A Zn_Ga center (site 1 of 2) in Ga2B3N5 (Cm, #8) (1 of 6 replaced) was studied in DFT-PBEsol (remark: doubtful), where its net spin moment of the cell equals 0.330 μB and its largest spin moment on one atom equals 0.060 μB.

Within DFT-PBEsol, an I_S center (site 2 of 2) in GdPS (Pnma, #62) (1 of 16 replaced) (remark: doubtful) is found to have a net spin moment of the cell of 112.1 μB and a largest spin moment on one atom of 6.956 μB.

A Lu_W center in 2H-tungsten diselenide (1 of 8 replaced) was studied in r2SCAN-L (remark: doubtful), where its net spin moment of the cell equals 0.187 μB and its largest spin moment on one atom equals 0.036 μB.

A V_W⁰ center (site 2 of 2) in WMn3O6 (R-3, #148) (40-site supercell) was studied in DFT-PBEsol (remark: not the ground state), where its net spin moment of the cell equals 53.99 μB and its largest spin moment on one atom equals 3.985 μB.

Within vdW-DF, a V_Cu⁰ center in CuPdMgO4 (Imma, #74) (28-site supercell) (remark: doubtful: the moment doesn't fit the electron count, so bands are partly filled on this k-mesh) is found to have a net spin moment of the cell of 1.424 μB and a largest spin moment on one atom of 0.576 μB.

Within PBEsol+SOC, Ru substituting for Pt in 1T-PtS2 (P-3m1) (1 in 9) (remark: doubtful) is found to have a net spin moment of the cell of 0.316 μB, a largest spin moment on one atom of 0.120 μB and a largest orbital moment on one atom, in size of 0.017 μB.

A Cl_S center (next to 1 Re and 2 W) in a sheet of ReWTaS6 (1 of 30 replaced) was studied in DFT-PBEsol, where its net spin moment of the cell equals 1 μB and its largest spin moment on one atom equals 0.524 μB.

A V_K⁰ center (site 2 of 2) in PbCdK2O4 (P2/m, #10) (32-site supercell) was studied in r2SCAN+rVV10, where its net spin moment of the cell equals 1 μB and its largest spin moment on one atom equals 0.125 μB.

An Er_Lu center in fergusonite lutetium niobate (1 of 4 replaced) was studied in DFT-PBEsol, where its net spin moment of the cell equals 3 μB and its largest spin moment on one atom equals 2.880 μB.

Co substituting for B in BN (F-43m) (3.7% Co) was studied in DFT-r2SCAN, where its net spin moment of the cell equals 2 μB and its largest spin moment on one atom equals 1.489 μB.

Within DFT-PBEsol, a V_Al⁰ center in AlSr2O3H (I4mm, #107) (35-site supercell) is found to have a net spin moment of the cell of 2.955 μB and a largest spin moment on one atom of 0.325 μB.

Within DFT-r2SCAN, In substituting for Pb in CsNaPbF6 (P312) (16.7% In) is found to have a net spin moment of the cell of 1 μB and a largest spin moment on one atom of 0.155 μB.

Within DFT-r2SCAN, a Rh_Si center in thortveitite-type indium disilicate (1 of 6 replaced) is found to have a net spin moment of the cell of 1 μB and a largest spin moment on one atom of 0.503 μB.

A V_Pu⁰ center (next to 6 S) in Pu4SeS3 (Pm-3m, #221) (32-site supercell) was studied in HSEsol, where its net spin moment of the cell equals 79.93 μB and its largest spin moment on one atom equals 4.874 μB.

Within DFT-r2SCAN, a Li_Hg center in ZnHgMg2Te4 (P-4m2, #115) (1 of 4 replaced) (remark: doubtful) is found to have a net spin moment of the cell of 0.232 μB and a largest spin moment on one atom of 0.034 μB.

A V_Pd⁰ center in NiPd2 (I4/mmm, #139) (27-site supercell) was studied in DFT-r2SCAN, where its net spin moment of the cell equals 14.67 μB.